When the reaction Sn-O + H2 → Sn-H + H-O of one molecule with one Sn-O bond in amorphous ZnSnO3 (at one 2.09 Å bond picked as typical, with the attacked Sn bonded to 6 O, and the leaving O to 2 Sn and 1 Zn at angles of 98° and 108° to the bond, with the molecule beside it, before it reacts) is calculated with r2SCAN+rVV10 (remark: a learned potential made the glass), the Bader charge of the attacked Sn is 2.55 e, the Bader charge of the leaving O is -1.29 e, the Bader charge of the molecule's attacking H is 0.01 e and the Bader charge of the transferred H is -0.03 e.